PET-OMAD-S (machine-learned potential) predicts that Cs2Cu2Cd2SeS3 in Cm (remark: doubtful: the cell and its end members may not have kept one structure) has a mixing enthalpy with respect to Cmme CsCuCdSe2 and Cmme CsCuCdS2 of 1.549 meV/atom.